HgCdTe2 [Pnma, orthorhombic] by r2SCAN+rVV10 => average phonon frequency of the Hg atoms 60 1/cm, average phonon frequency of the Cd atoms 89 1/cm, average phonon frequency of the Te atoms 100 1/cm
YCuHfS4 [Imma, orthorhombic] by r2SCAN meta-GGA => average phonon frequency of the Y atoms 154 1/cm, average phonon frequency of the Cu atoms 103 1/cm, average phonon frequency of the Hf atoms 109 1/cm, average phonon frequency of the S atoms 251 1/cm